compound & system & functional & remark & E(TS) − E(adsorbed state) [eV] & relative energy of the transition state, with the separated reactants as zero [eV] \\
\hline
amorphous InGaZnO4 with an unpassivated surface & etch step *In + *OH + HCl(g) → *In-Cl + H2O(g) (HCl turning OH into H2O, with its Cl going to In; once the site has reacted with 1 HCl), periodic surface cell, 1.16 nm² in area & HSE06-D3(BJ)//r²SCAN+rVV10 & not checked against measurements; one patch of a glass that a learned potential made; the reference surface relaxed to a lower form & 0.42 & -0.21 \\